Q: What does LAK on r²SCAN geometries give for titanium-doped α-Ga2O3 (R-3c), 6.25% Ga-site substitution, 2.6×10²¹ cm⁻³ (periodic array of neutral dopants, undoped r2SCAN lattice, site symmetry 1, no SOC) (remark: not checked against measurements; another form is close in energy, and other methods may prefer it)?
A: The mean energy of the lowest majority-spin Ti d level in the conduction band (above the valence band edge) is 5.00 eV, the bottom of the lowest majority-spin Ti d level in the conduction band (above the valence band edge) is 4.92 eV, the top of the lowest majority-spin Ti d level in the conduction band (above the valence band edge) is 5.09 eV, the filling of the lowest majority-spin Ti d level in the conduction band is 0.0 % and the share on Ti of the lowest majority-spin Ti d level in the conduction band is 87 %.